DFT results

silanol-terminated SiO2 (α-cristobalite, (101) face) with 4.9 single ≡Si–OH sites per nm², C atom (in C7H13N2Zr; bonded to H, 2 C and Zr; one of 5 alike) of the adsorbed product of the step O-Zr(C5H5)(NMe2)2* + NH3 → O-Zr(C5H5)(NH2)(NMe2)* + HNMe2 (earlier: ZrCp(NMe2)3 binds at O-H and loses NMe2 as HNMe2), at a coverage of 0.61/nm² / HSE06 ΔSCF on r2SCAN+rVV10 geometries (remark: not checked against measurements; the product may have lower forms) / core-level C 1s binding-energy shift (relative to C bonded to H, 2 C and Zr in gaseous ZrCp(NMe2)3) 0.39 eV